Simulation summary

Within DD-RSH-CAM, a Cu-for-Al substitution (CuAl) in ordered In₀.₇₅Al₀.₂₅As (P4̄3m) (an ordered alloy) is found to have a nearest-neighbor Cu-As distance (charge state 0) of 2.47 angstrom, an off-centre displacement of the Cu atom at charge 0 of 0.01 angstrom, a nearest-neighbor Cu-As distance (charge state -1) of 2.48 angstrom, an off-centre displacement of the Cu atom at charge -1 of 0.01 angstrom, a nearest-neighbor Cu-As distance (charge state -2) of 2.42 angstrom and an off-centre displacement of the Cu atom at charge -2 of 0.01 angstrom.
Within DFT (r2SCAN), copper at the boron position in cubic boron arsenide (F-43m, no. 216) is found to have a nearest-neighbor Cu-As distance (charge state -1) of 2.19 angstrom and an off-centre displacement of the Cu atom at charge -1 of 0.07 angstrom.